Computed values

Task: estimate the r2SCAN result for interstitial B in monoclinic HfO2 [P21/c] (net spin 0 μB at charge +1 and 1 μB at charge 0) (remark: one charge is never the lowest (negative U); the host also self-traps holes; such values missed their lab check).
Answer: emission FWHM at 0 K for hole capture in charge state 0 0.62 eV